First-principles data

B2CS in R3m, at 4.5 GPa
functional: GGA-PBEsol
remark: without LO-TO splitting
ω_max(Γ): 1059 cm-1

α-N4Si3 in P31c, no. 159, +5.4% [0001]/[1-100] shear strain
functional: GGA-PBEsol
ΔE vs. the undeformed cell: 11.62 meV per atom
τ: 6.474 GPa

hexagonal Mo3S8Ta in P-6m2, no. 187, (0001) biaxial strain, ε = +3%
functional: PBE+D3(BJ)
out-of-plane strain normal to (0001): -0.821 %

orthorhombic InN3ScY in Imm2, no. 44
functional: r2SCAN+rVV10
E_f: -1.4 eV per atom